r²SCAN predicts that CsN$_{2}$Pa [R-3m] has an electron mass (in the ab plane) of 0.46 m_e and an electron mass (along c) of 1.4 m_e. r²SCAN gives CuF$_{6}$GeLi [P-31c] an electron mass (in the ab plane) of 0.60 m_e and an electron mass (along c) of 0.58 m_e. r2SCAN+rVV10 predicts that C8H8N2O4S2 [P-1] has an electron mass (at 20° from the normal to the bc plane) of 5.5 m_e and an electron mass (at 20° from b) of 9.2 m_e. r2SCAN+rVV10 gives Bi$_{2}$ScSr$_{2}$ [Ibam] an electron mass (along c) of 0.18 m_e, an electron mass (along b) of 0.53 m_e and an electron mass (along a) of 1.1 m_e. r2SCAN+rVV10 gives C$_{9}$H$_{8}$MnO$_{6}$ [P2$_{1}$] an electron mass (along b) of 5.0 m_e, an electron mass (at 21° from a) of 5.2 m_e and an electron mass (at 5° from [10−1]) of 19 m_e. r2SCAN+U+rVV10 gives F$_{6}$Hg$_{3}$MnS$_{2}$ [P-3m1] an electron mass (in the ab plane) of 0.67 m_e and an electron mass (along c) of 0.91 m_e. r2SCAN+rVV10 predicts that BrNdS [P2$_{1}$/c] has an electron mass (at 2° from c) of 0.46 m_e, an electron mass (along b) of 1.9 m_e and an electron mass (at 2° from the normal to the bc plane) of 3.4 m_e. r2SCAN+U+rVV10 predicts that TlCuCoCl4 [I-4] has an electron mass (in the ab plane) of 14 m_e and an electron mass (along c) of 29 m_e. r2SCAN+rVV10 gives C$_{6}$H$_{17}$AsN$_{2}$O$_{5}$ [P-1] an electron mass (at 6° from c) of 0.77 m_e, an electron mass (at 11° from a) of 0.92 m_e and an electron mass (at 8° from the normal to the ac plane) of 1.1 m_e. r2SCAN+rVV10 predicts that Cs2SrH4 [I4/mmm] has an electron mass (in the ab plane) of 0.48 m_e. r²SCAN gives KO$_{6}$TaW [Ima2] an electron mass (along a) of 1.2 m_e, an electron mass (along b) of 2.0 m_e and an electron mass (along c) of 2.2 m_e. r²SCAN predicts that LaAs5 [P21/m] has an electron mass (along b) of 0.34 m_e, an electron mass (at 10° from the normal to the ab plane) of 0.36 m_e and an electron mass (at 10° from a) of 3.6 m_e. r2SCAN+rVV10 predicts that Cs2SiTe2S [C2/m] has an electron mass (at 11° from the normal to the bc plane) of 0.84 m_e, an electron mass (at 11° from c) of 2.0 m_e and an electron mass (along b) of 2.4 m_e. r²SCAN gives GeNa$_{2}$S$_{4}$Th [P2/m] an electron mass (at 3° from [101]) of 0.71 m_e, an electron mass (along b) of 0.85 m_e and an electron mass (at 3° from [10−1]) of 6.2 m_e. r2SCAN+rVV10 predicts that arsenenic acid [P2$_{1}$/c] has an electron mass (at 6° from c) of 0.41 m_e, an electron mass (along b) of 0.59 m_e and an electron mass (at 6° from the normal to the bc plane) of 0.67 m_e. r2SCAN+rVV10 gives Br$_{5}$IRb$_{2}$Tc [I4mm] an electron mass (in the ab plane) of 1.4 m_e. r²SCAN gives CaYSe2F [P4/nmm] an electron mass (in the ab plane) of 0.24 m_e. r2SCAN+rVV10 predicts that CrCsP$_{2}$Se$_{7}$ [C2] has an electron mass (at 7° from the normal to the bc plane) of 0.66 m_e, an electron mass (along b) of 1.1 m_e and an electron mass (at 7° from c) of 4.7 m_e. r2SCAN+rVV10 gives K3Bi [P63cm] an electron mass (in the ab plane) of 0.13 m_e and an electron mass (along c) of 0.10 m_e. r2SCAN+rVV10 gives Cl$_{6}$MgZn$_{2}$ [Ibam] an electron mass (along a) of 0.44 m_e, an electron mass (along c) of 0.46 m_e and an electron mass (along b) of 0.50 m_e. r2SCAN+U+rVV10 predicts that AgBr$_{4}$KMn [P2$_{1}$/m] has an electron mass (along b) of 0.36 m_e, an electron mass (at 17° from a) of 0.37 m_e and an electron mass (at 17° from the normal to the ab plane) of 0.40 m_e. r2SCAN+rVV10 gives Ca2(O2)Br3 [C2/m] an electron mass (along b) of 9.6 m_e and an electron mass (along c) of 18 m_e. r2SCAN+rVV10 gives FrRbBr2 [R-3m] an electron mass (in the ab plane) of 0.36 m_e and an electron mass (along c) of 0.37 m_e. r2SCAN+U predicts that TlV(SO4)2 [R-3] has an electron mass (in the ab plane) of 6.8 m_e.